{"compound": "monoclinic HfO2", "system": "+4.5% biaxial (001) strain at constant perpendicular cell length", "method": "DFT (PBEsol)", "electron effective mass [m_e]": 1.40}
{"compound": "monoclinic SiCO4", "space_group": "P21, monoclinic", "system": "(010) plane strained biaxially by +1.6%", "method": "DFT (PBE)", "volume [Å³/atom]": 11.3}
{"compound": "rhombohedral InGaAl2O6 (indium gallium aluminum oxide)", "space_group": "R3, rhombohedral", "method": "DFT (PBE)", "elastic constant C33 [GPa]": 317.9, "elastic constant C44 [GPa]": 81.90, "Poisson's ratio (Hill average)": 0.293, "longitudinal speed of sound in a polycrystal [km/s]": 7.635, "transverse speed of sound in a polycrystal [km/s]": 4.133, "elastic Debye temperature [K]": 634.7}
{"compound": "trigonal Sn4GeS5Se5", "space_group": "P3m1, trigonal", "system": "(0001) plane strained biaxially by -4.5%", "method": "PBE+D3(BJ)", "volume [Å³/atom]": 22.0}
{"compound": "tetragonal Ba3ZrTi2O9 (barium zirconium titanium oxide)", "space_group": "P4mm, tetragonal", "system": "under 20 GPa pressure", "method": "DFT (r2SCAN)", "electron effective mass [m_e]": 0.65}
{"compound": "tetragonal NiCdSb3 (nickel cadmium antimonide)", "space_group": "I4mm, tetragonal", "method": "DFT (PBEsol)", "remark": "doubtful", "density of states within about 0.2 eV of the Fermi level [states/eV per atom]": 0.604}
{"compound": "Sn2SiGeSe8", "system": "2D slab, under an in-plane biaxial strain of +1.2%", "method": "r²SCAN+rVV10", "calculated band gap [eV]": 0.36}
{"compound": "monoclinic TaNb3Si3Ge", "space_group": "Pm, monoclinic", "system": "under uniaxial strain of +1.2% in the [001] direction", "method": "PET-MAD-S 1.6 (machine-learned potential)", "remark": "doubtful: it relaxed to a cell whose proportions differ from the given one's by over 8%", "energy relative to the unstrained cell [meV/atom]": 0.652, "uniaxial stress, positive in tension [GPa]": 1.297}
{"compound": "monoclinic ordered Ge0.5Si0.5O2", "space_group": "C2/m, monoclinic", "system": "under 1.5 GPa pressure", "method": "DFT (PBEsol)", "volume [Å³/atom]": 8.6}
{"compound": "monoclinic Bi5Sb3Se12", "space_group": "Pm, monoclinic", "method": "DFT (PBE)", "remark": "doubtful: it includes the strain energy of another functional's geometry", "formation energy [eV/atom]": -0.31}
{"compound": "trigonal ordered AlSe0.75S0.25", "space_group": "P3m1, trigonal", "system": "fixed Ga4Se3S cell", "method": "PBE+D3(BJ)", "remark": "without LO-TO splitting", "highest zone-center phonon [cm-1]": 466}
{"compound": "Pt7Ag", "space_group": "Fm-3m", "method": "GFN1-xTB (tight binding)", "lowest optical phonon at the zone centre (negative if imaginary) [cm⁻¹]": 81.20}
{"compound": "trigonal ZrMoN2 (zirconium molybdenum nitride)", "space_group": "P-3m1, trigonal", "method": "DFT (PBE)", "lattice constant a [Å]": 2.966, "lattice constant c [Å]": 5.832, "density [g/cm³]": 8.040, "mean distance to the nearest neighbour [Å]": 2.226}
{"compound": "CsCl-type HfPt", "method": "DFT (LDA)", "density of states within about 0.2 eV of the Fermi level [states/eV per atom]": 0.786}
{"compound": "orthorhombic ordered Ta0.5Nb0.5N", "space_group": "Pmm2, orthorhombic", "system": "(100) plane strained biaxially by -1.2%", "method": "PET-MAD-S 1.6 (machine-learned potential)", "energy relative to the unstrained cell [meV/atom]": 6.382, "mean in-plane stress, positive in tension [GPa]": -7.935}
{"compound": "Mg5ZnS5Se", "space_group": "P2", "method": "PET-OMAD-S (machine-learned potential)", "volume [Å³/atom]": 22.5}